Simulation summary

With RPBE//r2SCAN+rVV10, we obtain for the reaction O-SiMe2(NMe2)* + HCOOH → O-SiMe2(O2CH)* + HNMe2 (co-reactant's ligand exchange; following O-H* + SiMe2(NMe2)2 → O-SiMe2(NMe2)* + HNMe2; the grafted Si is bonded to one O of the surface) on α-cristobalite SiO2(101) with 4.9 single silanols per nm² (1.63 nm² cell) (remark: not checked against measurements) an adsorption energy before reaction (negative if bound) of 0.06 eV, a reaction energy (from the separated reactants to the separated products) of -0.57 eV, a reaction energy (from the separated reactants to the adsorbed products, before desorption) of -0.14 eV and a desorption energy of the gaseous product of -0.43 eV.

Calculations on the etch step H(g) → H (on the site's own Si), with the surface's Si-Si (the named bond) parted (the first reaction of H• near the Si-Si back bond of (*Si)2SiCl2; once the site has reacted with 1 Cl2) on Si(111) whose top-layer Si atoms each carry one Cl (1.15 nm² cell) with HSE06-D3(BJ)//r2SCAN+rVV10 with a CCSD(T) cluster correction (remark: not checked against measurements; an adsorbed atom starts beneath the surface; includes the strain of a crowded layer) yield an adsorption energy before reaction (negative if bound) of -0.01 eV.